Simulation summary

* CaGa4 [I4/mmm], (001) surface, ending in Ca over Ga and, on the other side, ending in Ga over 2 Ga: r2SCAN meta-GGA avg. surface energy γs 0.95 J/m^2, mean direction-averaged surface stress (tensile positive) -0.3 N/m
* calcio-olivine (C2S), Cl_O, site 8d at 0.16 0.56 0.3, in the growth that favours it most: r²SCAN with HSE06 band edges formation energy (charge +1, Fermi level at VBM) -1.96 eV, formation energy (charge 0, Fermi level at VBM) 3.20 eV, formation energy (charge -1, Fermi level at VBM) 7.75 eV